[HSE06] alpha-quartz SiO2 (P3221), Hf on Si's site next to interstitial O: μ_spin(q = +2) = 2 Bohr magnetons, μ_spin(q = 0) = 0 Bohr magnetons, μ_spin(q = -1) = 1 Bohr magnetons, μ_spin(q = -2) = 0 Bohr magnetons
[HSE06] HgZn₂Te₃ (Cc, #9), mercury vacancy (VHg) (remark: further charges may be stable): (-/2+) CTL above the VBM = 0.11 eV, (-/2+) CTL below the CBM = 1.33 eV, (2-/-) CTL above the VBM = 0.11 eV, (2-/-) CTL below the CBM = 1.33 eV
[r2SCAN+rVV10 with HSE06 band edges] Ba2CaBi2 (Cmc21), interstitial Ba, in the growth that favours it most (remark: further charges may be stable): formation energy (EF = Eg/2) = 0.35 eV
[HSE06] KAgO (I4/mmm, #139), strontium-on-silver substitution (SrAg) (remark: further charges may be stable): (0/+) CTL above the VBM = 2.61 eV, (0/+) CTL below the CBM = 0.33 eV
[r2SCAN with HSE06 band edges] La3AgO6 (P2/m), La vacancy, site 2n at 0.39 0.5 0.23, in equilibrium with the phases into which the crystal would decompose (remark: further charges may be stable): defect formation energy of the +1 charge state for EF at the valence band edge = 2.61 eV, defect formation energy of the 0 charge state for EF at the valence band edge = 3.71 eV, defect formation energy of the -1 charge state for EF at the valence band edge = 5.22 eV, defect formation energy of the -2 charge state for EF at the valence band edge = 7.43 eV, defect formation energy of the -3 charge state for EF at the valence band edge = 8.83 eV
[HSE06] C (carbon) (Fd3̄m, #227), silicon substitutional neighboring the hydrogen interstitial (Si(C)–Hᵢ): μ_spin(q = +1) = 0 Bohr magnetons, μ_spin(q = -1) = 0 Bohr magnetons
[r2SCAN with HSE06 band edges] PbTi₃O₇ (P2₁/m, #11), titanium vacancy (VTi), atomic position 2e: 0.25, 0.25, 0.66 (remark: further charges may be stable): unpaired-electron count n_unp at a net charge of +2 = 0.00, unpaired-electron count n_unp at a net charge of 0 = 2, unpaired-electron count n_unp at a net charge of -2 = 0.00, unpaired-electron count n_unp at a net charge of -4 = 0.00
[r2SCAN] Y3Ag2Au (P4/mmm), (100) surface, ending in 3 Y over Ag2Au and, on the other side, ending in Ag2Au over 3 Y: average surface energy = 1.31 J m⁻², mean surface stress (fxx + fyy)/2 (tension positive) = 0.6 N/m
[r2SCAN with HSE06 band edges] Lu4Zr3O12 (P1), F on O's site, site 1a at 0.07 0.6 0.9: unpaired-electron count n_unp at a net charge of +1 = 0.00, unpaired-electron count n_unp at a net charge of 0 = 1, unpaired-electron count n_unp at a net charge of -1 = 0.00
[r2SCAN] hexagonal YGaO3 (P63cm), (21-30) surface, ending in Ga0.5O (out of YGaO3) over half a plane of O, YGa0.5O (out of YGaO), half a plane of O and YGaO3, from the bulk band edges: ionization potential (IP) = 6.2 eV
[r2SCAN] Hf2S3 (Cc): formation energy per atom = -1.8 eV/atom
[r2SCAN] cubic yttrium oxide (Ia3̄, #206), aluminum-on-yttrium substitution neighboring a calcium-on-yttrium substitution (AlY–CaY) (remark: the host may rearrange around Al_Y–Ca_Y(+1)): (0/+) CTL above the VBM = 0.28 eV
[HSE06] LaInWO6 (P-31c), (10-10) surface, ending in In (out of InW) over 2 O, 2 O, W (out of InW) and 2 O, from the bulk band edges: CBM depth below vacuum = 2.5 eV
[r2SCAN] Pt₂Sc₂O₇ (Fd3̄m, #227), neutral oxygen vacancy (VO), 48f (0.35, 0.12, 0.12), under oxygen-rich growth conditions: unrelaxed defect formation energy = 3.64 eV, ΔM_net = 0.0 Bohr magnetons
[r2SCAN] SrCa₂V₂O₈(011̄5) (R3̄, #148), O-terminated, with O and O beneath: outward shift δz of outer O atoms with respect to mid-slab = -0.34 Å
[r2SCAN with HSE06 band edges] MgZnSeS (P3m1, #156), lithium-on-magnesium substitution (LiMg) (remark: further charges may be stable): 0–0 transition energy for electron capture starting from charge state 0 = 2.00 eV, lattice relaxation energy for electron capture by the 0 charge state = 0.50 eV, avg. phonon energy (e⁻ capture at q = 0) = 32 meV, lower bound to the Huang-Rhys S factor for electron capture at a centre in charge state 0 = 15.5, classical barrier for nonradiative electron capture in the 0 charge state = 1.14 eV, Eem (radiative e⁻ capture, initial charge 0) = 1.51 eV
[HSE06] ordered InAs₀.₇₅P₀.₂₅(110) (P4̄3m, #215), In₂As₂-terminated, with In₂AsP beneath, from the bulk band edges: CBM depth below vacuum = 4.6 eV
[r2SCAN+rVV10] Ca₅Sn₂As₆(100) (Pbam, #55), terminated by a half-occupied layer of Ca, with As beneath: surface formation energy = 0.7 J m⁻²
[r2SCAN+rVV10 with HSE06 band edges] Sb4Se3S3 (Pmc21), Ni on Sb's site, site 2b at 0.5 0.42 0.94: (-/+) CTL above the VBM = 0.46 eV, (-/+) CTL below the CBM = 1.03 eV, (2-/-) CTL above the VBM = 0.94 eV, (2-/-) CTL below the CBM = 0.56 eV, (3-/2-) CTL above the VBM = 1.25 eV, (3-/2-) CTL below the CBM = 0.24 eV
[r2SCAN] VAuGa(101) (P4/nmm, #129), Ga-terminated, with V beneath: outward shift δz of outer Ga atoms with respect to mid-slab = -0.26 Å
[HSE06] Zr₂Ni₂InSb(112) (I4̄2d, #122), InSb-terminated, with 2 Ni beneath, from the bulk band edges: ionization potential (IP) = 4.8 eV
[HSE06] Pd₂US₄(001) (I4₁/a, #88), terminated by a half-occupied layer of Pd, with 2 S beneath, from the bulk band edges: ionization potential (IP) = 6.8 eV
[HSE06] gamma-Si3N4 (Fd-3m), P on N's site (remark: further charges may be stable): (+/4+) CTL above the VBM = 1.19 eV, (+/4+) CTL below the CBM = 3.56 eV, (0/+) CTL above the VBM = 1.59 eV, (0/+) CTL below the CBM = 3.17 eV, (-/0) CTL above the VBM = 4.44 eV, (-/0) CTL below the CBM = 0.31 eV
[DD-RSH-CAM] YAG (YAG) (Ia3̄d, #230), tantalum-on-yttrium substitution (TaY): emission FWHM at 300 K for hole capture in charge state +1 = 0.72 eV